A 2D sheet of BiSbSeTe$_2$ (#6) (layer count 1) was studied in HSE06@PBE (remark: doubtful), where its ionization potential equals 5.79 eV.
A N atom occupying a C lattice site (NC) (site 4 of 5) in SnSi$_4$C$_5$ (#156) (doped with 20% nitrogen) was studied in GGA-PBEsol, where its lattice constant a equals 3.180 Å, its lattice constant c equals 12.84 Å, its mean distance from the doped site to its 4 nearest neighbours equals 1.899 Å and its change in volume per atom equals -1.330 %.
Within PBE+D3(BJ), a 2D sheet of In$_2$SeS (#160) (layer count 1) (remark: doubtful) is found to have an electron affinity of 4.33 eV.
Within r²SCAN, Mg2ZnO3 (P-3m1) is found to have a lattice constant a of 3.471 Å and a lattice constant c of 12.76 Å.
cubic cesium lead fluoride (#221) was studied in HSE06@PBE, where its theoretical band gap equals 3.78 eV.
A neutral Ba vacancy (VBa) in Ba$_2$ZrSnO$_6$ (#123) (supercell of 30 atoms) was studied in r²SCAN+D3(BJ), where its theoretical gap between filled and empty levels equals 0.000 eV.
Within MACE-MPA-0+D3(BJ) (machine-learned potential), a 2D sheet of boron phosphide is found to have a mean in-plane Young's modulus of the sheet of 104.0 N/m.
Within LDA, the (100) surface of orthorhombic nickel germanide (#62) (8.0 Å thick film) is found to have a density of states within about 0.2 eV of the Fermi level of 0.529 states/eV per atom.
A neutral C vacancy (site 1 of 3) in TaNb3C3 (R3m) (under +1.5% of biaxial strain in the (0001) plane (on the ordered crystal's own axes), 28-atom cell, from the pure elements) was studied in r²SCAN, where its formation energy equals 2.03 eV.
Li$_3$Sc (#71) was studied in GGA-PBEsol, where its density equals 1.351 g/cm³, its mean distance to the nearest neighbour equals 2.838 Å, its lattice constant a equals 3.141 Å, its lattice constant b equals 5.174 Å, its lattice constant c equals 9.948 Å and its mean distance from Sc to its 12 nearest neighbours equals 3.145 Å.
A neutral As vacancy (next to 4 Ga) in InGa3As2Sb2 (P3m1) (under +1.6% of biaxial strain in the (0001) plane, 32-atom cell, from the pure elements) was studied in LDA (remark: doubtful: it includes the strain energy of another functional's geometry), where its formation energy equals 2.66 eV.
The (10$\bar{1}$0) surface of ZrSiC$_2$ (#186) (11.4 Å thick film) was studied in GGA-PBEsol, where its ionization potential equals 3.11 eV.
Within GGA-PBEsol, Al2Ga2P3As (Amm2) is found to have a mean distance from Al to its 4 nearest neighbours of 2.387 Å.
Within GGA-PBEsol, SnGe$_2$N$_4$ (#6) (remark: doubtful) is found to have a hole mass (harmonic mean over directions) of 1.850 m_e.
HfZr$_3$Si$_4$C$_8$ (#8) was studied in PET-MAD-S 1.6 (machine-learned potential), where its formation energy equals -0.17 eV/atom.
A 2D sheet of GeSSe (#156) (N = 3 layers) was studied in HSE06+D3(BJ) (remark: doubtful: the step to a band edge, which was taken from another method's bands, may not hold here), where its theoretical band gap equals 0.41 eV.
In$_4$Al$_2$P$_3$As$_3$ (#8) was studied in TPSS, where its volume equals 25.6 Å³/atom.
A neutral Cd antisite on the Au site (CdAu) in Li$_2$AuCd (#225) (32-atom simulation cell, with respect to the elemental phases) was studied in PBE+D3(BJ), where its formation energy equals 0.97 eV.
The (100) surface of Ta2AsP (Imm2) (10.1 Å film) was studied in LDA (remark: doubtful: it includes the strain energy of another functional's geometry), where its surface energy equals 2.84 J/m2.
The (10-10) surface of CdS (P63mc) (7.3 Å film) was studied in GGA-PBEsol (remark: doubtful: it includes the strain energy of another functional's geometry), where its surface energy equals 0.44 J/m2.
Within PBE+D3(BJ), a Ga atom occupying an Ag lattice site (GaAg) in CaAg (#63) (substitution level 1/12) is found to have a density of states within about 0.4 eV of the Fermi level of 0.594 states/eV per atom.
Within GGA-PBE, the (11$\bar{2}$0) surface of TiSi$_3$C$_4$ (#156) (6.3 Å thick film) is found to have an electron affinity of 3.81 eV.
Within LDA, Hf$_2$Zr$_4$C$_3$N$_3$ (#12) is found to have a formation energy of -1.46 eV/atom.
The (110) surface of Ti$_2$GaAl (#47) (4.6 Å thick film) was studied in MACE-MPA-0 (machine-learned potential), where its surface energy equals 1.52 J/m2.
Within GGA-PBEsol, Ti substituting for Ta in TaMoN2 (P-6m2) (1 in 9) is found to have a substitution energy of -1.60 eV.
Within GGA-PBEsol, a Pb atom occupying a Sn lattice site (PbSn) (6-fold site) in Zr$_{10}$Sn$_7$ (#162) (substitution level 1/14) is found to have a substitution energy of 0.81 eV.
Within r²SCAN, a S atom occupying an As lattice site (SAs) in InAl$_3$AsPSb$_2$ (#25) (substitution level 1/4) is found to have a substitution energy of 0.55 eV.
A Cr atom occupying a Ti lattice site (CrTi) in NiAs-type titanium arsenide (#194) (-0.8% (0001) epitaxial strain, dopant fraction 1/18) was studied in PET-OMat-S (machine-learned potential), where its substitution energy equals 1.62 eV.
Within PW91, a neutral Na vacancy (VNa) in Na$_2$FeCoF$_6$ (#12) (30-atom simulation cell, with respect to the elemental phases) (remark: doubtful: it includes the strain energy of another functional's geometry) is found to have a formation energy of 1.88 eV.
A neutral Mo-on-Si antisite (site 2 of 3) in MoSi3C4 (P3m1) (32-atom cell) was studied in LDA, where its density of states within about 0.4 eV of the Fermi level equals 0.355 states/eV per atom.
Within GGA-PBEsol, the (11$\bar{2}$0) surface of lithium aluminum disulfide (#156) (5.6 Å thick film) is found to have an ionization potential of 6.33 eV.
Li$_3$LaAg$_4$ (#229) was studied in PW91, where its density of states within about 0.4 eV of the Fermi level equals 0.459 states/eV per atom.